* MnCo5Al4 (space group P4/mmm): DFT-r2SCAN (remark: 63% if the elements aren't told apart) percentage of total facet area from the dominant form in the equilibrium morphology 33 %
* LiDy$_{4}$S$_{5}$ (space group I4/m): r²SCAN+rVV10 (remark: 96% if the elements aren't told apart) percentage of total facet area from the dominant form in the equilibrium morphology 63 %
* SrNiZn (space group Pnma): DFT-r2SCAN percentage of total facet area from the dominant form in the equilibrium morphology 51 %, flatness of the crystal's equilibrium form 1.02
* Ta5Mo4 (space group I4/mmm): DFT-r2SCAN (remark: 68% if the elements aren't told apart) percentage of total facet area from the dominant form in the equilibrium morphology 41 %
* La$_{4}$BiTe$_{3}$ (space group I4/mmm): r²SCAN+rVV10 (remark: 91% if the elements aren't told apart) percentage of total facet area from the dominant form in the equilibrium morphology 59 %
* Fe$_{5}$Ni (space group Cmmm): DFT-r2SCAN (remark: 51% if the elements aren't told apart) percentage of total facet area from the dominant form in the equilibrium morphology 31 %
* Pr$_{2}$CuGe$_{3}$ (space group Fmmm): r²SCAN+rVV10 (remark: 78% if the elements aren't told apart) percentage of total facet area from the dominant form in the equilibrium morphology 61 %
* Mn$_{2}$Co$_{4}$GaGe (space group R-3m): DFT-r2SCAN (remark: 47% if the elements aren't told apart) percentage of total facet area from the dominant form in the equilibrium morphology 24 %
* NpRu$_{6}$Ga$_{5}$ (space group Cmmm): DFT-r2SCAN (remark: 73% if the elements aren't told apart) percentage of total facet area from the dominant form in the equilibrium morphology 50 %
* Cu8Al3 (space group C2/m): r²SCAN+rVV10 (remark: 71% if the elements aren't told apart) percentage of total facet area from the dominant form in the equilibrium morphology 36 %
* Ag2ZnSnSe3S (space group Cm): r²SCAN+rVV10 percentage of total facet area from the dominant form in the equilibrium morphology 17 %
* ScTi3N4 (space group Cmmm): DFT-r2SCAN (remark: 100% if the elements aren't told apart) percentage of total facet area from the dominant form in the equilibrium morphology 67 %